Task: estimate the r²SCAN result for the (10-10) surface of ScAgGe [P-62m] (ending in half a plane of ScAgGe over Ag).
Answer: tensile surface stress averaged over directions 0.9 N/m

Q: What does r²SCAN give for Au interstitial migration in garnet Y3Al5O12 (singly positive)?
A: The migration barrier (in all three dimensions) is 0.89 eV.

Q: What does r²SCAN give for an orthorhombic Mn1 Sb1 Sn1(001) slab [Fmmm, #69] (top layer half a plane of Sn, then Sb)?
A: The moment within spheres of topmost atoms (Mn) is 3.84 μB.

Q: What does r2SCAN+rVV10 with HSE06 band edges give for Li on Hg's site in Mg2HgSe3 [Cc] (remark: further charges may be stable)?
A: The emission width at 300 K (electron capture at charge 0) is 0.39 eV.

Task: estimate the r²SCAN result for orthorhombic Fe1 Sb2 [Pnnm, #58].
Answer: nearest neighbours (Fe–Sb) 2.59 Å

Q: What does r²SCAN give for a neutral V_{F} center in hexagonal F6 Rb2 Ti1 [P6_3mc, #186] (site 6c at 0.48 0.52 0.96, F-rich)?
A: The formation energy is 5.4 eV.

Q: What does HSE give for Ge interstitial migration in zinc-blende ZnS (net charge 0)?
A: The migration barrier (in all three dimensions) is 0.69 eV.

Task: estimate the r2SCAN+rVV10 with HSE06 band edges result for a Eu_{Ba} center in NaCl-type BaS (remark: further charges may be stable).
Answer: unpaired electrons (charge +1) 6 and unpaired electrons (charge 0) 7

Task: estimate the r²SCAN result for the (10-11) surface of TlYbS2 [R-3m] (ending in half a plane of Tl over S).
Answer: moment within spheres of topmost atoms (Yb) 0.68 μB

Q: What does r2SCAN+rVV10 give for triclinic C20H20N2O8Zn [P-1, #2]?
A: The calculated layer band gap is 1.99 eV and the calculated layer least direct gap is 2.00 eV.

Task: estimate the r²SCAN result for a neutral V_{O} center in triclinic ordered In0.25Ga1.75O3 [P-1, #2] (site 2i at 0.13 0.87 0.13, O-rich).
Answer: formation energy 4.3 eV

Task: estimate the r²SCAN result for a neutral Pt vacancy in La3Ni2Pt2Ge4 [Immm] (Pt-rich).
Answer: unrelaxed formation energy 2.09 eV and change of net moment 0.0 μB

Task: estimate the r²SCAN result for the (-112) surface of Gd3NbO7 [P-1] (ending in O over O and O).
Answer: surface energy 0.9 J/m²

Q: What does r²SCAN give for a random alloy of Hf0.25Mg0.75B2 [P6/mmm]?
A: The volume is 10 Å³ per atom.

Q: What does r2SCAN with HSE06 band edges give for a S_{O} center in monoclinic O14 P5 Y1 [C2/c, #15] (site 8f at 0.08 0.07 0.09, in the growth that favours it most) (remark: further charges may be stable)?
A: The formation energy with Fermi level in mid gap is 0.95 eV.

Task: estimate the HSE result for a triclinic C13H13AgN4O3S(-111) slab [P-1, #2] (top layer H (out of C2H), then O (out of OH), half a plane of C2H2, H (out of OH), 2 C (out of C2H) and H, from the bulk band edges).
Answer: ionization potential 6.0 eV